[DFT (PBEsol)] Hf3ZrC4 (P4/mmm), (110) surface, 6.9 Å film: density of states within about 0.2 eV of the Fermi level = 0.193 states/eV per atom
[r2SCAN+SOC] ScHfIr2 (P4/mmm), (110) slab, 11.0 Å film: calculated band gap = 0.00 eV
[r2SCAN meta-GGA] CdZn5SeTe5 (Cm), neutral Te vacancy defect (site 2 of 5), 36-atom cell, from the pure elements (remark: doubtful: it includes the strain energy of another functional's geometry): defect formation energy = 2.66 eV
[DFT (PBEsol)] BaFeCuGa5 (C2/m): density = 6.925 g/cm³, mean distance to the nearest neighbour = 2.498 Å, lattice constant a = 10.92 Å, lattice constant b = 6.991 Å, lattice constant c = 8.221 Å, β of the conventional cell = 112.3 °
[r2SCAN meta-GGA] Hf2FeCu (P4/mmm), (110) slab, 8.8 Å film (remark: doubtful): work function = 4.13 eV
[r2SCAN+SOC] TiAuAl2 (P4/mmm), neutral Al vacancy defect, 32-atom cell: density of states within about 0.4 eV of the Fermi level = 0.495 states/eV per atom
[DFT (PBEsol)] MoB (I41/amd), (100) slab, 7.8 Å film: density of states within about 0.2 eV of the Fermi level = 0.702 states/eV per atom
[r2SCAN+rVV10] BaCrP2O7 (P-1): largest spin moment on one atom = 3.305 μB
[SevenNet-0 (machine-learned potential)] Mo3Rh (Pm-3n): bulk modulus = 280 GPa
[HSE06 hybrid DFT] Sc2CuAl (P4/mmm), Zr incorporated on the Sc sublattice, 12.5% Zr: density of states within about 0.4 eV of the Fermi level = 0.500 states/eV per atom
[SCAN+rVV10] BaPdO3 (C2/m), (010) slab, 11.3 Å film (remark: doubtful: it includes the strain energy of another functional's geometry): surface energy = 0.94 J/m2
[DFT (PBEsol)] Hf2NiC (Cmcm): bulk modulus = 193 GPa
[r2SCAN meta-GGA] double perovskite Ca2CoWO6: largest spin moment on one atom = 2.640 μB
[sX-LDA] Ca4InSb (P4/mmm): density of states within about 0.4 eV of the Fermi level = 0.334 states/eV per atom
[DFT (PBEsol)] Ti4CuNi7Al4 (P-43m): energy of formation = -0.60 eV/atom
[HSE06 hybrid DFT] RuCoNiAl, thin (100)-oriented layer, about 7 Å thick, with Ir for the outermost Al: net moment = 1.23 μB/atom
[r2SCAN meta-GGA] Hf6IrSb2 (P31m), Bi incorporated on the Sb sublattice, 1 in 6: density of states within about 0.4 eV of the Fermi level = 0.568 states/eV per atom
[DFT (PBEsol)] Mn2CoAl (P4mm), (110) slab, 8.0 Å film (remark: doubtful: a reported test of magnetic order or of stability may not show what is said of it): net moment = 0.35 μB/atom
[r2SCAN+D3(BJ)] InGaAl2N4 (I-42m), Si incorporated on the Al sublattice, 1 in 8: calculated widest gap near the Fermi level = 2.343 eV, calculated gap between filled and empty levels = 0.000 eV
[DFT (PBEsol)] HfGa2-type TiAl2, Zn incorporated on the Ti sublattice, 1 in 8: density of states within about 0.4 eV of the Fermi level = 0.470 states/eV per atom
[MS1] PdGa5 (I4/mcm) (remark: doubtful): density of states within about 0.4 eV of the Fermi level = 0.234 states/eV per atom
[HSE06 hybrid DFT] TaCo2 (Fd-3m), W incorporated on the Ta sublattice, 1 in 8: density of states within about 0.4 eV of the Fermi level = 0.737 states/eV per atom, spin polarisation near the Fermi level = -5.36 %, largest spin moment on one atom = 1.946 μB
[PET-OMat-S (machine-learned potential)] HfMnIr2Co2Al2 (P-4m2), Ga incorporated on the Al sublattice (8-fold site), 1 in 8: substitution energy = 0.73 eV
[r2SCAN meta-GGA] Mn3Co4Ni5 (Amm2): density of states within about 0.4 eV of the Fermi level = 0.709 states/eV per atom, spin polarisation near the Fermi level = -47.95 %, largest spin moment on one atom = 3.602 μB